Calculated properties

HSE gives RbLi2AcBiSb (space group C2/m) a G_VRH of 18.95 GPa, an aggregate Young's modulus Y (VRH) of 44.99 GPa, an alloy formation enthalpy from the P3̄m1 parent compounds RbLi₂AcBi₂ and RbLi₂AcSb₂ of 0.809 meV/atom, a Poisson's ratio from the Hill-averaged bulk and shear moduli of 0.187, a speed of sound (longitudinal, polycrystalline) of 2.980 km/s and a shear sound speed (polycrystalline) of 1.849 km/s.
SevenNet-l3i5 (machine-learned potential) gives Mg4GaSn (space group P4/mmm) a G_VRH of 15.59 GPa, an aggregate Young's modulus Y (VRH) of 41.89 GPa, a C11 of 66.88 GPa, a C12 of 27.94 GPa, a C13 of 36.87 GPa and a C33 of 64.19 GPa.
PET-MAD-S 1.6 (machine-learned potential) predicts that BaPt4Al4 (space group I4/m) has a G_VRH of 42.75 GPa, an aggregate Young's modulus Y (VRH) of 113.6 GPa, a C11 of 144.6 GPa, a C12 of 98.69 GPa, a C13 of 66.56 GPa and a C33 of 254.4 GPa.
PET-OMat-S (machine-learned potential) predicts that rhombohedral Sc₃In₃TiSe₈ (space group R3̄m, #166) has a G_VRH of 22.61 GPa, an aggregate Young's modulus Y (VRH) of 55.93 GPa, a C11 of 74.28 GPa, a C12 of 19.59 GPa, a C13 of 19.25 GPa and a C33 of 56.33 GPa.
SevenNet-l3i5 (machine-learned potential) gives ZrTa2NbN4 (space group P-6m2) a G_VRH of 151.2 GPa, an aggregate Young's modulus Y (VRH) of 394.0 GPa, a C11 of 536.6 GPa, a C12 of 239.7 GPa, a C13 of 228.7 GPa and a C33 of 530.7 GPa.
PET-OMAD-S (machine-learned potential) predicts that tetragonal Au₄Cu₄Sn (space group I4/m, #87) (remark: doubtful: it relaxed to a cell whose proportions differ from the given one's by over 8%) has a G_VRH of 18.12 GPa, an aggregate Young's modulus Y (VRH) of 51.91 GPa, a C11 of 181.5 GPa, a C12 of 98.31 GPa, a C13 of 122.4 GPa and a C33 of 126.3 GPa.
MACE-MPA-0 (machine-learned potential) predicts that tetragonal Ni₁₂AgSn₃ (space group P4/mmm, #123) has a G_VRH of 77.57 GPa, an aggregate Young's modulus Y (VRH) of 201.5 GPa, a C11 of 237.3 GPa, a C12 of 132.8 GPa, a C13 of 131.8 GPa and a C33 of 233.9 GPa.
PET-OMat-S (machine-learned potential) gives rhombohedral CaLa₂P (space group R3̄m, #166) a G_VRH of 12.04 GPa, an aggregate Young's modulus Y (VRH) of 30.76 GPa, a C11 of 51.75 GPa, a C12 of 11.95 GPa, a C13 of 12.05 GPa and a C33 of 34.89 GPa.